crystal	space group	system	method	result
TaVC2 (11-20)	R-3m	9.2 Å thick film	DFT (PBEsol)	density of states within about 0.2 eV of the Fermi energy 0.487 states/eV per atom
NbSSe	R3m	nanosheet, 3L	DFT-LDA	density of states within about 0.2 eV of the Fermi energy 0.894 states/eV per atom
MoPt2-type Pt2V (001)	-	8.4 Å thick film	DFT (PBE)	density of states within about 0.2 eV of the Fermi energy 1.299 states/eV per atom
orthorhombic NiGe (001)	-	5.7 Å thick film	DFT (PBEsol)	density of states within about 0.2 eV of the Fermi energy 0.561 states/eV per atom
Ta2O5	-	(010) film, about 13 Å thick, with Se for the outermost O	DFT (PBE)	density of states within about 0.2 eV of the Fermi energy 0.356 states/eV per atom
SnTiSe4	P2/m	-	PBE+D3(BJ)	density of states within about 0.2 eV of the Fermi energy 0.293 states/eV per atom
TiSiGe (001)	P2/c	6.0 Å thick film	DFT (r2SCAN)	density of states within about 0.2 eV of the Fermi energy 0.604 states/eV per atom
B2 FeRh	Pm-3m	(110) surface, 17.0 Å film	DFT (PBE)	density of states within about 0.2 eV of the Fermi energy 0.951 states/eV per atom; spin polarisation near the Fermi level -72.03 %; largest atomic spin magnetic moment 3.227 Bohr magnetons